Relaxed structures from a DFT study of Ge on Al's site in GaAlSb2 (P-4m2)

They can include metastable forms and reference structures, such as a clean host or a free molecule. Learned potentials proposed many of the starting structures, and made any amorphous part.

A periodic cell (Al11Ga12GeSb24, charge +1), relaxed in r2SCAN+rVV10:
48
Lattice="-4.3383 -8.6766 -6.1288 4.3383 -8.6766 6.1288 -8.6766 4.3383 6.1288" pbc="T T T"
Al -6.518 -6.5 -3.027
Sb -2.164 -13.006 -1.516
Sb -6.519 -8.684 -1.53
Sb -2.176 -8.678 -1.519
Sb -6.525 -4.321 -1.518
Sb -2.173 -4.339 -1.526
Ga -4.339 -13.005 -0.004
Ga -4.369 -8.655 0.006
Ga -8.704 -4.363 0.004
Ga -4.366 -4.358 0.002
Sb -0.015 -15.18 1.511
Sb -4.325 -10.837 1.508
Sb -0.009 -10.828 1.515
Sb -8.677 -6.518 1.524
Sb -4.343 -6.505 1.533
Sb -0.004 -6.512 1.547
Sb -8.668 -2.165 1.51
Sb -4.346 -2.178 1.506
Sb -0.025 -2.186 1.505
Al -6.5 -10.839 3.049
Al -10.858 -6.517 3.038
Al -2.172 -10.835 3.069
Al -6.513 -6.503 3.07
Al -2.179 -6.51 3.084
Al 2.178 -6.507 3.078
Ge -10.85 -2.172 3.056
Al -6.5 -2.178 3.088
Al -2.186 -2.178 3.066
Sb -6.504 -13.007 4.585
Sb -6.505 -8.678 4.59
Sb -2.168 -8.682 4.618
Sb 2.169 -8.681 4.616
Sb -6.496 -4.345 4.609
Sb -2.169 -4.338 4.605
Sb -6.496 0.001 4.596
Ga 0 -8.673 6.14
Ga -8.655 -8.649 6.123
Ga -4.356 -8.647 6.127
Ga -8.654 -4.31 6.13
Ga -4.329 -4.333 6.137
Ga -8.653 -0.034 6.129
Ga -4.341 -0.007 6.135
Ga -8.657 4.319 6.12
Sb 0.018 -6.497 7.643
Sb -4.32 -6.5 7.655
Sb -4.34 -2.17 7.654
Al -6.501 -6.494 9.168
Al -2.15 -6.508 9.193

A periodic cell (Al11Ga12GeSb24, charge -1), relaxed in r2SCAN+rVV10 with forces of up to 0.14 eV/Å left:
48
Lattice="-4.3383 -8.6766 -6.1288 4.3383 -8.6766 6.1288 -8.6766 4.3383 6.1288" pbc="T T T"
Al -6.406 -6.514 -3.169
Sb -6.54 -8.653 -1.559
Sb -6.547 -4.379 -1.553
Sb -2.179 -13.029 -1.534
Sb -2.202 -8.718 -1.525
Sb -2.208 -4.327 -1.54
Ga -0.05 -8.783 0.029
Ga -4.38 -8.671 -0.005
Ga -8.727 -4.355 -0.048
Ga -4.383 -4.351 -0.006
Ga -0.051 -4.245 0.008
Ga -0.05 -17.237 0.079
Ga -0.052 -13.141 0.085
Sb -0.027 -6.514 1.448
Sb -8.69 -2.152 1.425
Sb -4.354 -10.855 1.506
Sb -8.697 -6.503 1.499
Sb -4.359 -6.514 1.529
Sb -4.324 -2.17 1.51
Sb 0.002 -2.114 1.546
Sb -0.004 -10.918 1.554
Sb 0.267 -15.192 1.695
Al -2.161 -6.511 3.041
Al 2.124 -6.51 3.03
Al -6.536 -2.151 3.01
Al -2.186 -10.866 3.071
Al -6.527 -10.836 3.053
Al -10.844 -6.523 3.059
Al -6.538 -6.505 3.059
Al -2.167 -2.164 3.068
Ge -9.424 -2.184 4.036
Sb -6.581 -13.007 4.591
Sb -6.581 -8.667 4.595
Sb -2.184 -8.677 4.581
Sb 2.163 -8.67 4.591
Sb -6.556 -4.33 4.581
Sb -2.192 -4.345 4.585
Sb -6.546 0.03 4.577
Ga -0.012 -8.676 6.112
Ga -4.382 -8.642 6.072
Ga -0.018 -4.352 6.108
Ga -4.376 -4.333 6.101
Ga -4.37 0.009 6.099
Sb -4.341 -6.499 7.629
Sb 0.02 -6.511 7.641
Sb -4.362 -2.163 7.626
Al -6.501 -6.506 9.187
Al -2.163 -6.484 9.174

A periodic cell (Al11Ga12GeSb24, charge -3), relaxed in r2SCAN+rVV10 with forces of up to 0.14 eV/Å left:
48
Lattice="-4.3383 -8.6766 -6.1288 4.3383 -8.6766 6.1288 -8.6766 4.3383 6.1288" pbc="T T T"
Ga -4.367 -8.595 -5.979
Sb -4.038 -6.547 -4.344
Al -6.398 -6.573 -3.118
Al -2.166 -10.802 -2.978
Sb -2.273 -8.455 -1.769
Sb -2.209 -4.34 -1.62
Sb -2.163 -13.012 -1.501
Sb -6.54 -8.682 -1.471
Sb -6.535 -4.416 -1.546
Ga -0.191 -8.72 -0.093
Ga -8.74 -4.368 -0.071
Ga -4.279 -8.837 -0.039
Ga -8.738 -8.589 -0.025
Ga -4.353 -4.452 0
Ga -0.087 -4.217 -0.006
Ga -0.029 -13.168 0.141
Sb -8.644 -2.128 1.348
Sb -0.032 -6.487 1.44
Sb -0.026 -10.867 1.514
Sb -4.373 -6.625 1.523
Sb -4.32 -2.239 1.51
Sb -4.391 -10.927 1.613
Sb -8.722 -6.478 1.551
Sb -0.006 -2.142 1.614
Al -2.169 -6.496 3.017
Al 2.116 -6.482 3.044
Al -6.533 -2.13 3.001
Al -6.574 -10.864 3.089
Al -2.172 -10.915 3.081
Al 2.161 -10.814 3.051
Al -6.531 -6.488 3.054
Al -2.185 -2.158 3.11
Ge -9.178 -1.969 3.911
Sb -2.156 -8.679 4.534
Sb -6.632 -13.049 4.587
Sb -6.591 -8.66 4.592
Sb 2.187 -8.654 4.616
Sb -2.193 -4.357 4.612
Sb -6.578 -4.309 4.581
Sb -6.578 0.022 4.571
Ga -4.351 -8.622 6.02
Ga -0.009 -8.733 6.113
Ga -4.395 -4.308 6.116
Ga -0.009 -4.381 6.158
Sb -4.355 -6.496 7.612
Sb -4.375 -2.122 7.62
Sb 0.032 -6.575 7.659
Al -2.176 -6.505 9.164

A periodic cell (Al11Ga12GeSb24, charge -2, atomic moments summing to 0.4 μB), relaxed in r2SCAN+rVV10 with forces of up to 0.17 eV/Å left:
48
Lattice="-4.3383 -8.6766 -6.1288 4.3383 -8.6766 6.1288 -8.6766 4.3383 6.1288" pbc="T T T"
Ga -4.38 -8.578 -6.022
Sb -4.056 -6.534 -4.393
Al -6.401 -6.541 -3.145
Al -2.16 -10.842 -3.027
Sb -2.24 -8.589 -1.65
Sb -2.208 -4.343 -1.578
Sb -2.164 -13.028 -1.517
Sb -6.544 -8.667 -1.519
Sb -6.534 -4.397 -1.549
Ga -8.727 -4.361 -0.063
Ga -0.128 -8.758 -0.031
Ga -4.341 -8.732 -0.016
Ga -4.364 -4.39 0.006
Ga -0.07 -4.224 0
Ga -0.034 -13.156 0.117
Sb -0.033 -6.5 1.436
Sb -8.675 -2.142 1.39
Sb -4.368 -10.881 1.549
Sb -0.013 -10.893 1.536
Sb -4.369 -6.56 1.534
Sb -8.709 -6.495 1.516
Sb -4.329 -2.194 1.519
Sb -0.001 -2.126 1.581
Al -2.163 -6.507 3.031
Al 2.116 -6.5 3.033
Al -6.546 -2.139 3.01
Al -6.545 -10.85 3.066
Al -2.179 -10.889 3.076
Al -6.542 -6.499 3.058
Al -2.177 -2.163 3.089
Ge -9.279 -2.08 3.984
Sb -6.603 -13.026 4.587
Sb -6.583 -8.666 4.593
Sb -2.169 -8.68 4.563
Sb 2.172 -8.666 4.598
Sb -2.194 -4.353 4.597
Sb -6.575 -4.321 4.583
Sb -6.565 0.029 4.576
Ga -0.007 -8.702 6.117
Ga -4.367 -8.633 6.051
Ga -0.011 -4.361 6.126
Ga -4.387 -4.322 6.107
Ga -4.386 0.04 6.1
Sb -4.347 -6.497 7.622
Sb 0.029 -6.536 7.648
Sb -4.37 -2.146 7.622
Al -6.505 -6.499 9.185
Al -2.166 -6.493 9.169

A periodic cell (Al11Ga12GeSb24, atomic moments summing to 0.4 μB), relaxed in r2SCAN+rVV10:
48
Lattice="-4.3383 -8.6766 -6.1288 4.3383 -8.6766 6.1288 -8.6766 4.3383 6.1288" pbc="T T T"
Al -2.17 -10.855 -3.065
Al -6.503 -6.508 -3.064
Ge -2.161 -6.504 -3.045
Sb -2.172 -13.022 -1.529
Sb -6.511 -8.674 -1.528
Sb -2.18 -8.735 -1.496
Sb -6.509 -4.338 -1.535
Sb -2.169 -4.274 -1.488
Ga -4.337 -13.011 0.001
Ga -4.356 -8.68 0.012
Ga 0.004 -8.678 0.006
Ga -8.681 -4.354 -0.007
Ga -4.354 -4.328 0.005
Ga 0.01 -4.327 0.02
Sb -0.024 -15.195 1.485
Sb -0.007 -10.852 1.527
Sb -4.338 -10.848 1.528
Sb -8.676 -6.512 1.526
Sb -4.337 -6.501 1.517
Sb 0.007 -6.506 1.52
Sb -8.638 -2.168 1.477
Sb -4.34 -2.166 1.531
Sb -0.001 -2.156 1.536
Al -6.508 -10.846 3.068
Al -2.171 -10.838 3.073
Al 2.16 -10.839 3.061
Al -6.506 -6.505 3.065
Al -2.164 -6.498 3.059
Al -6.508 -2.166 3.078
Al -2.17 -2.17 3.075
Sb -6.509 -13.019 4.594
Sb -6.512 -8.674 4.596
Sb -2.165 -8.664 4.598
Sb 2.162 -8.677 4.594
Sb -6.507 -4.342 4.603
Sb -2.169 -4.338 4.604
Sb -6.512 0.008 4.605
Ga -8.677 -8.671 6.125
Ga -4.341 -8.66 6.113
Ga 0.001 -8.679 6.131
Ga -4.336 -4.341 6.133
Ga -4.34 -0.001 6.13
Sb 0.001 -6.508 7.645
Sb -4.336 -2.17 7.649
Sb -4.342 -6.51 7.653
Al -2.168 -6.508 9.188
Al -6.5 -2.169 9.202
Ga -4.34 -4.353 12.239

A periodic cell (Al11Ga12GeSb24, charge -1), relaxed in r2SCAN+rVV10 with forces of up to 0.18 eV/Å left:
48
Lattice="-4.3383 -8.6766 -6.1288 4.3383 -8.6766 6.1288 -8.6766 4.3383 6.1288" pbc="T T T"
Al -2.179 -10.887 -3.006
Al -6.502 -6.503 -3.034
Sb -2.169 -4.618 -1.701
Sb -2.166 -13.083 -1.518
Sb -6.523 -8.672 -1.503
Sb -2.197 -8.719 -1.462
Sb -6.429 -4.325 -1.538
Ga -4.2 -4.271 -0.07
Ga -0.142 -4.269 -0.062
Ga -0.044 -17.306 0.023
Ga -4.334 -12.998 0.009
Ga -8.704 -8.633 0.021
Ga -4.367 -8.637 0.045
Ga 0.003 -8.621 0.012
Ga -8.581 -4.253 -0.015
Sb -0.023 -15.114 1.528
Sb -4.34 -10.83 1.537
Sb 0.035 -10.792 1.526
Sb -8.69 -6.454 1.526
Sb -4.341 -6.433 1.509
Sb -0.01 -6.434 1.499
Sb -4.356 -2.152 1.54
Sb 0.003 -2.163 1.541
Sb -8.682 -2.096 1.546
Ge -10.853 -3.59 2.076
Al -6.512 -10.845 3.078
Al -2.147 -10.834 3.059
Al 2.139 -6.561 3.068
Al -6.508 -6.477 3.053
Al -2.171 -6.502 3.059
Al -2.171 -2.158 3.07
Al -6.515 -2.124 3.1
Al 2.152 -10.972 3.174
Sb -6.487 -12.984 4.647
Sb -2.17 -8.666 4.617
Sb 2.139 -8.73 4.585
Sb -6.503 -8.65 4.591
Sb -6.51 -4.314 4.606
Sb -2.176 -4.333 4.611
Sb -6.552 0.043 4.644
Ga -8.666 -8.608 6.124
Ga -4.355 -8.611 6.149
Ga -0.001 -8.661 6.153
Ga -4.347 -4.321 6.154
Sb -4.369 -6.469 7.704
Sb 0.004 -6.486 7.671
Sb -4.352 -2.142 7.664
Al -2.169 -6.474 9.22

A periodic cell (Al23Ga24GeSb48, atomic moments summing to 0.5 μB), relaxed in r2SCAN+rVV10 with forces of up to 0.11 eV/Å left:
96
Lattice="8.6766 0 -12.2576 4.3383 13.0149 -6.1288 8.6766 4.3383 12.2576" pbc="T T T"
Sb 10.843 8.674 -13.782
Sb 10.84 13.005 -13.783
Sb 15.18 12.999 -13.734
Ga 13.011 8.677 -12.26
Ga 12.99 13.003 -12.243
Sb 8.648 2.195 -10.757
Sb 8.67 6.511 -10.735
Sb 13.022 6.511 -10.735
Sb 8.679 10.847 -10.739
Sb 13.013 10.842 -10.72
Sb 17.348 15.182 -10.728
Al 6.499 2.163 -9.183
Ge 10.85 2.166 -9.198
Al 10.844 6.512 -9.214
Al 10.841 10.843 -9.19
Al 15.182 10.845 -9.187
Al 15.182 15.182 -9.186
Sb 6.503 4.342 -7.659
Sb 6.504 8.677 -7.653
Sb 10.844 8.673 -7.65
Sb 6.508 13.012 -7.662
Sb 10.838 4.378 -7.628
Sb 15.181 8.68 -7.647
Sb 10.836 13.022 -7.647
Sb 15.178 13.016 -7.646
Ga 8.656 4.325 -6.123
Ga 13.025 4.326 -6.125
Ga 8.674 8.672 -6.133
Ga 13.013 8.678 -6.128
Ga 4.35 13.007 -6.13
Ga 8.665 13.006 -6.128
Ga 13.009 13.017 -6.127
Ga 17.351 13.015 -6.131
Sb 4.338 2.172 -4.609
Sb 8.678 2.163 -4.6
Sb 4.34 6.509 -4.607
Sb 8.679 6.508 -4.61
Sb 13.009 6.507 -4.608
Sb 4.334 10.844 -4.607
Sb 8.679 10.845 -4.602
Sb 17.349 10.85 -4.609
Sb 13.017 10.852 -4.606
Sb 13.011 15.193 -4.605
Sb 17.348 15.186 -4.606
Al 6.502 2.167 -3.068
Al 6.509 6.508 -3.07
Al 10.843 6.508 -3.063
Al 15.184 6.508 -3.067
Al 6.506 10.847 -3.074
Al 10.85 10.838 -3.068
Al 15.183 10.846 -3.069
Al 15.181 15.181 -3.066
Al 19.517 15.174 -3.07
Al 10.854 15.181 -3.049
Sb 2.171 4.336 -1.537
Sb 6.519 4.341 -1.529
Sb 10.848 4.343 -1.52
Sb 15.189 4.347 -1.517
Sb 6.503 8.685 -1.526
Sb 10.84 8.679 -1.519
Sb 15.174 8.681 -1.525
Sb 10.844 13.007 -1.524
Sb 15.178 13.016 -1.526
Ga 8.68 4.341 0.002
Ga 13.017 4.337 0.002
Ga 4.34 4.359 -0.025
Ga 8.672 8.677 0.001
Ga 13.011 8.678 0
Ga 17.357 8.696 -0.021
Ga 8.693 13.005 0.016
Ga 13.014 13.016 -0.001
Ga 17.349 13.013 -0.006
Sb 4.372 2.198 1.497
Sb 8.679 6.514 1.524
Sb 13.016 6.514 1.521
Sb 8.675 10.841 1.538
Sb 13.007 10.852 1.521
Sb 13.011 15.188 1.525
Al 6.511 6.511 3.065
Al 10.847 6.506 3.064
Al 10.847 10.841 3.068
Al 15.176 10.847 3.058
Al 10.846 15.185 3.068
Al 15.185 15.177 3.055
Sb 6.509 4.344 4.605
Sb 10.843 4.34 4.603
Sb 10.842 8.677 4.606
Sb 10.841 13.017 4.605
Ga 8.679 4.336 6.13
Ga 13.01 4.337 6.127
Ga 8.676 8.675 6.127
Ga 13.012 8.674 6.124
Ga 13.012 13.008 6.123
Sb 8.673 6.511 7.651
Al 10.845 6.501 9.182
Al 10.843 10.847 9.184

A periodic cell (Al23Ga24GeSb48, charge +1), relaxed in r2SCAN+rVV10:
96
Lattice="8.6766 0 -12.2576 4.3383 13.0149 -6.1288 8.6766 4.3383 12.2576" pbc="T T T"
Sb 10.847 8.677 -13.782
Sb 10.829 13.008 -13.782
Sb 15.179 13.017 -13.773
Ga 8.697 4.365 -12.267
Ga 13.018 8.687 -12.268
Ga 12.979 13.04 -12.252
Sb 8.67 2.173 -10.741
Sb 8.668 6.519 -10.74
Sb 13.026 6.522 -10.737
Sb 8.677 10.845 -10.734
Sb 13.018 10.855 -10.744
Sb 17.356 15.189 -10.716
Al 6.501 2.171 -9.163
Ge 10.845 2.171 -9.197
Al 10.846 6.516 -9.226
Al 10.844 10.846 -9.198
Al 15.183 10.851 -9.199
Al 15.18 15.184 -9.181
Sb 10.841 4.343 -7.652
Sb 6.493 4.35 -7.656
Sb 6.507 8.676 -7.653
Sb 10.848 8.668 -7.657
Sb 15.185 8.683 -7.656
Sb 6.506 13.012 -7.671
Sb 10.84 13.014 -7.645
Sb 15.181 13.011 -7.65
Ga 8.645 4.32 -6.128
Ga 13.039 4.318 -6.131
Ga 8.676 8.666 -6.137
Ga 13.018 8.672 -6.135
Ga 4.36 12.993 -6.133
Ga 8.654 12.989 -6.137
Ga 13.013 13.009 -6.124
Ga 17.35 13.012 -6.125
Sb 4.335 2.17 -4.607
Sb 8.669 2.173 -4.589
Sb 4.34 6.506 -4.607
Sb 8.678 6.498 -4.611
Sb 13.011 6.499 -4.617
Sb 4.325 10.835 -4.609
Sb 8.68 10.834 -4.609
Sb 13.02 10.837 -4.607
Sb 17.352 10.841 -4.609
Sb 12.997 15.181 -4.606
Sb 17.343 15.183 -4.606
Al 6.492 2.17 -3.055
Al 6.504 6.509 -3.066
Al 10.847 6.503 -3.069
Al 15.182 6.501 -3.068
Al 6.503 10.845 -3.094
Al 10.851 10.837 -3.068
Al 15.19 10.841 -3.061
Al 15.171 15.183 -3.063
Al 19.51 15.18 -3.066
Al 10.845 15.182 -3.037
Sb 2.17 4.344 -1.543
Sb 6.503 4.339 -1.515
Sb 10.844 4.342 -1.521
Sb 15.189 4.345 -1.51
Sb 6.513 8.69 -1.529
Sb 10.849 8.672 -1.526
Sb 15.19 8.667 -1.519
Sb 10.857 13.004 -1.525
Sb 15.182 13.013 -1.525
Ga 8.675 4.337 0.005
Ga 13.014 4.335 0.004
Ga 4.318 4.371 -0.009
Ga 8.681 8.677 -0.005
Ga 13.019 8.672 -0.001
Ga 8.702 13.038 0.004
Ga 13.023 13.013 0.006
Ga 17.354 13.025 -0.009
Sb 4.34 2.173 1.511
Sb 8.686 6.509 1.521
Sb 13.029 6.505 1.523
Sb 13.009 10.841 1.518
Sb 8.67 10.852 1.509
Sb 13.014 15.184 1.521
Al 6.518 6.518 3.062
Al 10.856 6.51 3.066
Al 10.84 10.856 3.057
Al 15.176 10.853 3.059
Al 10.858 15.187 3.078
Al 15.184 15.175 3.056
Sb 6.518 4.348 4.602
Sb 10.847 4.338 4.601
Sb 10.844 8.684 4.595
Sb 10.84 13.015 4.609
Ga 8.686 4.338 6.132
Ga 13.004 4.337 6.136
Ga 8.68 8.675 6.123
Ga 13.002 8.678 6.13
Ga 13.014 13.005 6.122
Sb 8.671 6.508 7.649
Al 10.841 6.509 9.183
Al 10.845 10.857 9.183

A periodic cell (Al23Ga24GeSb48, charge -1), relaxed in r2SCAN+rVV10:
96
Lattice="8.6766 0 -12.2576 4.3383 13.0149 -6.1288 8.6766 4.3383 12.2576" pbc="T T T"
Al 10.866 10.848 -15.319
Sb 10.841 8.675 -13.782
Sb 10.835 13.046 -13.817
Sb 15.166 12.988 -13.775
Ga 13.015 8.675 -12.264
Ga 8.687 13.014 -12.266
Ga 12.983 13.03 -12.272
Ga 8.642 0.132 -12.172
Ga 8.649 4.204 -12.161
Ga 8.676 8.664 -12.246
Sb 8.673 6.477 -10.755
Sb 17.355 15.186 -10.767
Sb 13.026 6.509 -10.738
Sb 8.674 10.845 -10.733
Sb 13.018 10.851 -10.748
Sb 8.97 2.163 -10.528
Al 6.618 2.168 -9.307
Al 6.522 6.501 -9.19
Al 10.84 6.504 -9.222
Al 10.853 10.841 -9.197
Al 15.175 10.837 -9.18
Al 15.202 15.185 -9.207
Sb 6.493 4.304 -7.687
Sb 10.82 4.357 -7.654
Sb 6.5 8.677 -7.657
Sb 10.849 8.665 -7.658
Sb 15.181 13.019 -7.655
Sb 15.171 8.67 -7.641
Sb 6.447 13.008 -7.645
Sb 10.845 13.007 -7.648
Ga 8.64 12.989 -6.166
Ga 4.355 4.326 -6.123
Ga 8.642 4.322 -6.144
Ga 12.98 4.425 -6.094
Ga 4.338 8.688 -6.117
Ga 8.675 8.676 -6.14
Ga 13.007 8.683 -6.111
Ga 13.018 13.03 -6.121
Ga 17.353 13.016 -6.131
Sb 4.34 2.16 -4.598
Sb 8.676 2.168 -4.601
Sb 4.339 6.505 -4.604
Sb 8.679 6.501 -4.621
Sb 8.686 10.842 -4.611
Sb 17.349 10.845 -4.61
Sb 4.336 10.877 -4.629
Sb 13.021 10.858 -4.602
Sb 13.033 15.183 -4.581
Sb 17.374 15.187 -4.609
Sb 13.029 6.557 -4.543
Al 2.172 2.166 -3.05
Al 6.508 2.162 -3.059
Al 6.516 6.511 -3.068
Al 10.833 6.514 -3.052
Al 6.503 10.846 -3.093
Al 15.189 10.84 -3.052
Al 19.515 10.837 -3.064
Al 10.851 10.851 -3.059
Al 15.21 15.182 -3.065
Al 15.196 6.522 -3.025
Sb 2.109 4.341 -1.516
Sb 6.506 4.34 -1.527
Sb 10.839 4.333 -1.526
Sb 15.194 4.337 -1.513
Sb 6.512 8.686 -1.528
Sb 10.832 8.683 -1.514
Sb 15.203 8.685 -1.494
Sb 10.821 13.014 -1.515
Sb 15.185 13.015 -1.518
Ga 8.675 4.319 0.006
Ga 13.017 4.346 -0.009
Ga 4.305 4.366 -0.042
Ga 8.671 8.665 0.016
Ga 13.014 8.664 -0.002
Ga 8.649 12.929 0.045
Ga 13.001 13.004 -0.007
Sb 4.324 2.17 1.432
Sb 8.686 6.49 1.527
Sb 13.033 6.503 1.529
Sb 13.023 10.837 1.525
Sb 13.005 15.18 1.512
Sb 8.699 10.79 1.592
Al 6.47 2.168 3.034
Al 6.517 6.5 3.071
Al 10.863 6.501 3.066
Al 10.877 10.827 3.098
Al 10.834 15.192 3.06
Al 15.17 15.191 3.061
Ge 3.575 2.167 4.01
Sb 6.482 4.336 4.612
Sb 10.844 4.333 4.611
Sb 10.855 8.659 4.628
Sb 10.848 13.019 4.606
Ga 8.661 4.341 6.122
Ga 8.673 8.666 6.137
Sb 8.673 6.501 7.665

A periodic cell (Al11Ga12GeSb24, net moment 1 μB), relaxed in HSE06:
48
Lattice="-4.3383 -8.6766 -6.1288 4.3383 -8.6766 6.1288 -8.6766 4.3383 6.1288" pbc="T T T"
Al -6.497 -6.507 -3.068
Ge -2.164 -6.498 -3.043
Sb -2.177 -13.024 -1.539
Sb -6.512 -8.673 -1.534
Sb -2.173 -8.73 -1.502
Sb -6.502 -4.337 -1.54
Sb -2.167 -4.27 -1.487
Ga -0.006 -13.011 -0.009
Ga -4.353 -8.678 0.01
Ga 0.004 -8.683 0.011
Ga -8.677 -4.353 -0.01
Ga -4.35 -4.326 0.013
Ga 0.011 -4.319 0.025
Sb -0.021 -15.196 1.483
Sb -0.004 -10.858 1.534
Sb -4.342 -10.849 1.53
Sb -8.673 -6.51 1.531
Sb -4.33 -6.504 1.525
Sb 0.005 -6.504 1.521
Sb -8.641 -2.175 1.488
Sb -4.345 -2.159 1.538
Sb 0.006 -2.154 1.547
Al -6.509 -10.845 3.067
Al -2.173 -10.84 3.068
Al 2.162 -10.84 3.061
Al -10.839 -6.514 3.067
Al -6.501 -6.507 3.061
Al -2.159 -6.498 3.061
Al -6.513 -2.163 3.081
Al -2.17 -2.167 3.072
Sb -6.509 -13.02 4.587
Sb -6.512 -8.674 4.59
Sb -2.17 -8.668 4.591
Sb 2.164 -8.673 4.583
Sb -6.513 -4.344 4.594
Sb -2.171 -4.335 4.598
Sb -6.513 0.012 4.6
Ga -4.343 -8.667 6.119
Ga 0 -8.676 6.127
Ga -4.343 -4.339 6.128
Ga -0.002 -4.34 6.131
Ga -4.341 0.001 6.131
Sb -4.343 -6.508 7.655
Sb 0.003 -6.511 7.656
Sb -4.333 -2.17 7.652
Al -2.171 -6.507 9.186
Al -6.501 -2.168 9.192
Ga -4.342 -4.356 12.238

A periodic cell (Al11Ga12GeSb24, charge -2, net moment 1 μB), relaxed in HSE06:
48
Lattice="-4.3383 -8.6766 -6.1288 4.3383 -8.6766 6.1288 -8.6766 4.3383 6.1288" pbc="T T T"
Sb -4.042 -6.533 -4.377
Al -6.399 -6.541 -3.166
Al -2.164 -10.832 -3.03
Sb -2.236 -8.591 -1.647
Sb -6.537 -4.409 -1.56
Sb -2.198 -4.34 -1.574
Sb -2.162 -13.02 -1.531
Sb -6.532 -8.656 -1.526
Ga -8.729 -4.363 -0.062
Ga -0.128 -8.762 -0.027
Ga -4.336 -8.735 -0.011
Ga -4.366 -4.386 -0.002
Ga -0.068 -4.224 0.012
Ga -0.049 -17.233 0.106
Ga -0.045 -13.174 0.114
Sb -0.026 -6.507 1.444
Sb -8.667 -2.139 1.391
Sb -0.017 -10.909 1.53
Sb -4.37 -6.555 1.531
Sb -8.702 -6.496 1.527
Sb -4.32 -2.197 1.525
Sb -4.367 -10.883 1.561
Sb 0.002 -2.104 1.577
Al -2.163 -6.503 3.027
Al 2.118 -6.503 3.04
Al -6.543 -2.138 3.009
Al -6.548 -10.853 3.07
Al -2.175 -10.892 3.078
Al -6.536 -6.497 3.065
Al -2.168 -2.157 3.089
Ge -9.298 -2.078 3.965
Sb -6.607 -13.03 4.589
Sb -6.592 -8.669 4.594
Sb -2.169 -8.677 4.556
Sb 2.169 -8.677 4.59
Sb -2.196 -4.351 4.595
Sb -6.578 -4.315 4.582
Sb -6.569 0.019 4.58
Ga -4.369 -8.633 6.048
Ga -0.008 -8.702 6.118
Ga -0.008 -4.356 6.125
Ga -4.389 -4.326 6.11
Ga -4.379 0.044 6.099
Sb -4.35 -6.505 7.63
Sb -4.372 -2.143 7.627
Sb 0.015 -6.531 7.65
Al -6.515 -6.507 9.181
Al -2.173 -6.5 9.175

A periodic cell (Al11Ga12GeSb24, charge +1), relaxed in DD-RSH-CAM:
48
Lattice="-4.3383 -8.6766 -6.1288 4.3383 -8.6766 6.1288 -8.6766 4.3383 6.1288" pbc="T T T"
Al -6.516 -6.499 -3.025
Sb -2.166 -13.008 -1.532
Sb -6.522 -8.686 -1.546
Sb -2.174 -8.677 -1.534
Sb -6.523 -4.32 -1.533
Sb -2.176 -4.341 -1.542
Ga -4.339 -13.008 0
Ga -4.37 -8.652 0.004
Ga -8.705 -4.361 0.002
Ga -4.366 -4.36 0.006
Sb -0.016 -15.177 1.524
Sb -4.326 -10.835 1.52
Sb -0.007 -10.83 1.532
Sb -8.678 -6.516 1.537
Sb -4.341 -6.507 1.55
Sb -8.665 -2.168 1.527
Sb -4.347 -2.175 1.518
Sb -0.023 -2.189 1.522
Sb -0.005 -6.509 1.559
Al -6.498 -10.838 3.05
Al -10.856 -6.517 3.039
Al -2.172 -10.836 3.066
Al -6.514 -6.504 3.068
Al -2.177 -6.51 3.085
Al 2.178 -6.507 3.076
Ge -10.85 -2.172 3.054
Al -6.498 -2.178 3.089
Al -2.186 -2.179 3.063
Sb -6.507 -13.009 4.569
Sb -6.503 -8.677 4.576
Sb -2.171 -8.684 4.603
Sb 2.171 -8.68 4.601
Sb -6.499 -4.346 4.594
Sb -2.167 -4.337 4.591
Sb -6.495 0.002 4.582
Ga -0.001 -8.671 6.138
Ga -8.657 -8.646 6.121
Ga -4.356 -8.649 6.131
Ga -8.654 -4.312 6.134
Ga -4.33 -4.331 6.135
Ga -8.654 -0.032 6.127
Ga -4.342 -0.01 6.138
Ga -8.658 4.317 6.124
Sb -4.321 -6.497 7.667
Sb 0.021 -6.499 7.66
Sb -4.337 -2.172 7.671
Al -6.499 -6.494 9.169
Al -2.15 -6.508 9.191

A periodic cell (Al11Ga12GeSb24, charge -1), relaxed in DD-RSH-CAM:
48
Lattice="-4.3383 -8.6766 -6.1288 4.3383 -8.6766 6.1288 -8.6766 4.3383 6.1288" pbc="T T T"
Sb -4.017 -6.518 -4.378
Al -6.39 -6.514 -3.198
Sb -6.536 -8.637 -1.575
Sb -6.546 -4.397 -1.57
Sb -2.207 -4.33 -1.553
Sb -2.172 -13.017 -1.547
Sb -2.201 -8.713 -1.541
Ga -0.055 -8.787 0.033
Ga -4.378 -8.67 -0.011
Ga -8.725 -4.356 -0.049
Ga -4.382 -4.348 -0.013
Ga -0.059 -4.24 0.016
Ga -0.061 -17.199 0.083
Ga -0.059 -13.179 0.096
Sb -8.697 -2.151 1.433
Sb -4.35 -10.853 1.519
Sb -8.69 -6.505 1.512
Sb -4.355 -6.51 1.531
Sb -0.019 -6.516 1.456
Sb -4.315 -2.174 1.521
Sb 0.002 -2.085 1.543
Sb -0.01 -10.94 1.552
Al -2.157 -6.511 3.039
Al 2.126 -6.508 3.04
Al -6.536 -2.154 3.001
Al -2.182 -10.871 3.076
Al -6.526 -10.839 3.06
Al -10.849 -6.516 3.052
Al -6.53 -6.503 3.064
Al -2.159 -2.156 3.07
Ge -9.434 -2.18 4.028
Sb -6.589 -13.008 4.592
Sb -6.596 -8.668 4.591
Sb -2.185 -8.677 4.575
Sb 2.161 -8.68 4.573
Sb -6.561 -4.323 4.575
Sb -2.196 -4.343 4.575
Sb -6.563 0.016 4.571
Ga -0.008 -8.678 6.113
Ga -4.39 -8.642 6.07
Ga -4.378 -4.334 6.106
Ga -0.016 -4.348 6.107
Ga -4.372 0.009 6.093
Sb -4.346 -6.506 7.643
Sb -4.362 -2.159 7.639
Sb 0.012 -6.509 7.652
Al -6.512 -6.515 9.181
Al -2.168 -6.489 9.182
